Computed values

HSE06-D3(BJ)//r2SCAN+rVV10 with a CCSD(T) cluster correction gives the reaction H(g) + Cl* → HCl(g) (abstraction by a radical) at a surface Si atom on Cl-terminated Si(001)-(2×1) under −3.0% in-plane strain (2.22 nm² cell) (remark: not checked against measurements) an adsorption energy before reaction (negative if bound) of -0.02 eV, a reaction energy (from the separated reactants to the separated products) of -0.38 eV, a reaction energy (from the separated reactants to the adsorbed products, before desorption) of -0.57 eV and a desorption energy of the gaseous product of 0.19 eV.

rev-vdW-DF2//r2SCAN+rVV10 gives the etch step (*O)SiF3 + H(g) → *OH + SiF3(g) (H• breaking the last Si-O back bond, from the O side; once the site has reacted with 2 HF) on α-cristobalite SiO2(101) with 4.9 F per nm² (1.63 nm² cell) (remark: not checked against measurements) an adsorption energy before reaction (negative if bound) of -0.05 eV, a reaction energy (from the separated reactants to the separated products) of 0.68 eV, a reaction energy (from the separated reactants to the separated products, at the best site found) of 0.52 eV and a reaction energy (from the separated reactants to the adsorbed products, before desorption) of 0.22 eV.

r2SCAN+rVV10 gives the reaction SiH3CH3(g) → SiH3* + CH3* (dissociative adsorption; SiH3 goes to the Ge atom and CH3 to the Si atom) at the two atoms of one dimer (bare Si and bare Ge) on otherwise H-terminated Si(001)-(2×1) (2.36 nm² cell) (remark: not checked against measurements) an adsorption energy before reaction (negative if bound) of -0.54 eV and a reaction energy (from the separated reactants to the product) of -2.18 eV.

RPBE//r2SCAN+rVV10 gives the etch step CHF3(g) → CHF2 (on 1 Hf and 1 O) + F (on 2 Hf) (CHF3 breaking its C-F bond) on unmodified (001) face of monoclinic-phase HfO<sub>2</sub> (1.06 nm² cell) (remark: not checked against measurements; the surface is metastable, as it has a lower form) an adsorption energy before reaction (negative if bound) of 0.14 eV and a reaction energy (from the separated reactants to the product) of -1.84 eV.

rev-vdW-DF2//r2SCAN+rVV10 gives the reaction SiH4(g) → SiH3* + H* (dissociative adsorption) at the two atoms of one dimer (bare Si and bare Si) on clean Si(001)-2×1, with one Sb atom in the nearest like top site that isn't bonded to the site (2.36 nm² cell) (remark: not checked against measurements) an adsorption energy before reaction (negative if bound) of -0.32 eV and a reaction energy (from the separated reactants to the product) of -2.09 eV.

r2SCAN+rVV10 predicts that the ligand transfer F* + TiCl4 → Cl* + TiFCl3, which hands Cl to a top Ga atom (originally bonded to 3 F and 2 O; already with 1 Cl in place of as many F) on fluorinated β-Ga2O3(010), with 11.6 F per nm² (1.37 nm² cell) (remark: not checked against measurements; the surface is metastable, as it has a lower form) has an adsorption energy before reaction (negative if bound) of -1.26 eV and a reaction energy (from the separated reactants to the adsorbed products, before desorption) of -1.42 eV.